Calculated properties

According to HSEsol, Ag1 Al1 Ba1 F6 [P312] has a calculated E_gap of 4.94 eV.
At the GGA-PBEsol level, Al1 S4 W1 [Cmmm] shows a calculated E_gap of 0.00 eV.
According to SCAN, SiTe2 [I4/mcm] (at 4.5 GPa) has a calculated E_gap of 0.00 eV.
According to GGA-PBEsol, In3AlN3Sb [P3m1] has a calculated E_gap of 0.00 eV.
According to HSE, Fe1 Rh2 S4 [P-1] (+2% uniaxial strain parallel to [001]) has a calculated E_gap of 0.00 eV.
According to r²SCAN+rVV10, Co1 Mo1 Ru2 [Pmm2] has a calculated E_gap of 0.00 eV.
According to HSE06+D3, Cl6 Pb1 Sr1 [R-3m] (with the lattice vectors of SrPtCl₆) (remark: doubtful: it relaxed to a cell whose proportions differ from the given one's by over 8%) has a calculated E_gap of 1.61 eV.
According to HSE, Ag2 Pb2 Sr1 [P4/nmm] (with the lattice vectors of SrAg₂Sn₂) has a calculated E_gap of 0.00 eV.